Calculated properties

Q: What does HSE06 give for YAgS2 [P212121]?
A: The calculated smallest direct band-gap energy E<sub>g</sub>,dir is 2.51 eV.

Task: estimate the HSE06 result for Rh<sub>2</sub>TaSbO<sub>8</sub> [Imm2].
Answer: calculated smallest direct band-gap energy E<sub>g</sub>,dir 2.55 eV